{"formula": "WIr₃", "sg": "Pm3̄m", "xc": "v2-sregTM", "density of states within about 0.4 eV of the Fermi level [states/eV per atom]": 0.763}
{"formula": "FeCo₄(0001)", "sg": "R3̄m", "case": "12.0 Å thin film", "xc": "optB88-vdW", "remark": "doubtful: it includes the strain energy of another functional's geometry", "surface energy [J/m2]": 3.0}
{"formula": "V3S4", "sg": "C2/m", "case": "(010) surface, 4.8 Å film", "xc": "HSE06", "remark": "not the ground state; doubtful", "magnetic moment [μB/atom]": 0.2}
{"formula": "SnSe", "sg": "I4/mmm", "xc": "r²SCAN", "lattice constant a [Å]": 4.270, "lattice constant c [Å]": 13.04}
{"formula": "Fe4Pd4Ni5", "sg": "I4/m", "case": "(100) surface, 9.4 Å film", "xc": "r²SCAN", "remark": "doubtful: it includes the strain energy of another functional's geometry", "surface energy [J/m2]": 2.0}
{"formula": "CsCl-type RuSi", "sg": "Pm3̄m", "case": "Li dopant on a Ru site (Li_Ru), 1-in-16 replacement", "xc": "r2SCAN+SOC", "remark": "doubtful: it includes the strain energy of another functional's geometry", "substitution energy [eV]": 1.8}
{"formula": "MgZr₃", "sg": "Fmmm", "xc": "r²SCAN", "density of states within about 0.4 eV of the Fermi level [states/eV per atom]": 0.947, "shear modulus (Hill average) [GPa]": 43.24, "Young's modulus (Hill average) [GPa]": 110.3, "Poisson's ratio (Hill average)": 0.275, "longitudinal speed of sound in a polycrystal [km/s]": 5.032, "transverse speed of sound in a polycrystal [km/s]": 2.804}
{"formula": "La2Pt4AgGa3", "sg": "P-4m2", "xc": "GGA-PBEsol", "volume [Å³/atom]": 19}
{"formula": "Fe2Pd8Pt", "sg": "C2/m", "xc": "GGA-PBEsol", "volume [Å³/atom]": 14}
{"formula": "LuScO₃(100)", "sg": "Pnma", "case": "8.4 Å thin film", "xc": "r2SCAN+rVV10", "electron affinity [eV]": 2.6}
{"formula": "Nb₈Ir", "sg": "Fmmm", "xc": "GGA-PBEsol", "formation energy [eV/atom]": -0.2}
{"formula": "SrAuP", "sg": "Immm", "xc": "GGA-PBEsol", "density of states within about 0.2 eV of the Fermi level [states/eV per atom]": 0.109, "shear modulus (Hill average) [GPa]": 39.75, "Young's modulus (Hill average) [GPa]": 100.7, "Poisson's ratio (Hill average)": 0.267, "longitudinal speed of sound in a polycrystal [km/s]": 4.014, "transverse speed of sound in a polycrystal [km/s]": 2.262}
{"formula": "Sc₂InGaN₄", "sg": "R3m", "xc": "r2SCAN+rVV10", "computed widest gap near the Fermi level [eV]": 1.401, "computed gap between filled and empty levels [eV]": 1.401}
{"formula": "Ga₃Al₂N₂P₃(100)", "sg": "I4̄m2", "case": "5.4 Å thin film", "xc": "HSE06", "remark": "doubtful: it includes the strain energy of another functional's geometry", "surface energy [J/m2]": 1.0}
{"formula": "TiMoSiC₃", "sg": "P3m1", "case": "B dopant on a C site (B_C) (site 1 of 6), 1-in-18 replacement", "xc": "r²SCAN", "density of states within about 0.4 eV of the Fermi level [states/eV per atom]": 0.256}
{"formula": "V2CdCl6", "sg": "C2/m", "case": "sheet, 1 layer", "xc": "r2SCAN+rVV10", "remark": "not the ground state", "ionization potential [eV]": 5.4}
{"formula": "Ga₅PAs₂Sb₂(010)", "sg": "Cm", "case": "8.2 Å thin film", "xc": "GGA-PBEsol", "electron affinity [eV]": 4.0}
{"formula": "TaZn₂Al₅", "sg": "C2/m", "case": "vanadium dopant on a Ta site, 1-in-4 replacement", "xc": "HSE06", "density of states within about 0.4 eV of the Fermi level [states/eV per atom]": 0.313}
{"formula": "Y3Zn", "sg": "P4/mmm", "case": "neutral Y vacancy (4-fold site), 32-atom cell", "xc": "GGA-PBEsol", "density of states within about 0.4 eV of the Fermi level [states/eV per atom]": 1.251}
{"formula": "TaMo₂", "sg": "I4/mmm", "case": "neutral Ta-on-Mo antisite (Ta_Mo), 27-atom cell, Ta-rich growth conditions", "xc": "vdW-DF-cx", "remark": "doubtful: it includes the strain energy of another functional's geometry", "formation energy [eV]": -0.2}
{"formula": "ZnHg₄SeTe₄", "sg": "P1", "xc": "PET-OMat-S+D3(BJ) (machine-learned potential)", "formation energy [eV/atom]": -0.2}
{"formula": "La₂In(010)", "sg": "Pnma", "case": "11.1 Å thin film", "xc": "BEEF-vdW", "density of states within about 0.2 eV of the Fermi level [states/eV per atom]": 1.636}
{"formula": "Rh2AgSn2", "case": "(100) film, about 11 Å thick (on the ordered crystal's own axes)", "xc": "LDA", "work function [eV]": 4.6}
{"formula": "BiSbSi2O7", "sg": "C2", "xc": "GGA-PBEsol", "volume [Å³/atom]": 14}